Calculations on Se_Te (next to 2 Cd and 2 Hg) in Cd2HgZnTe4 (space group Amm2) (1 in every 16 substituted) with GW (G0W0 from r²SCAN) yield a calculated widest gap in the density of states around EF of 0.922 eV and a calculated occupied-unoccupied gap of 0.922 eV.